Simulation summary

r2SCAN+rVV10 gives the reaction GaCl3(g) → GaCl2* + Cl* (dissociative adsorption) at the two atoms of one dimer (bare Si and bare Si) on Cl-terminated Si(001)-(2×1) except at the reaction site (2.36 nm² surface cell) (remark: the saddle may be that of another motion) a ΔE_ZPE of the intrinsic activation barrier (adsorbed state → TS) of -0.01 eV and a zero-point energy correction to the transition-state energy relative to the separated reactants of 0.02 eV. r2SCAN+rVV10 gives the reaction O-GaMe2* + H2O → O-GaMe(OH)* + CH4 (co-reactant's ligand exchange; following O-H* + GaMe3 → O-GaMe2* + CH4; the grafted Ga is bonded to one O and one OH of the surface) on α-cristobalite SiO2(101) with 4.9 single silanols per nm² (1.63 nm² cell) a ΔE_ZPE of the intrinsic activation barrier (adsorbed state → TS) of -0.14 eV, a zero-point energy correction to the transition-state energy relative to the separated reactants of -0.04 eV, a zero-point vibrational energy (ZPVE) correction to the adsorption energy of the reactant before it reacts of 0.10 eV and a zero-point energy correction to the reaction energy from the separated reactants to the separated products of 0.04 eV. r2SCAN+rVV10 gives the etch step (*Ge)Ge(OH)3 + H2O(g) → *GeH + Ge(OH)4(g) (H2O breaking the last Ge-Ge back bond; once the site has reacted with 2 H2O) on Si0.5Ge0.5(100)-(2×1), with one H on each dimer atom (1.22 nm² cell) (remark: one random arrangement of the alloy) a change in zero-point energy from the adsorbed state to the transition state of -0.01 eV, a zero-point energy correction to the transition-state energy, relative to the separated reactants of 0.10 eV, a ΔZPE_ads (before reaction) of 0.1 eV and a zero-point energy correction to the reaction energy, from separated reactants to separated products of -0.03 eV.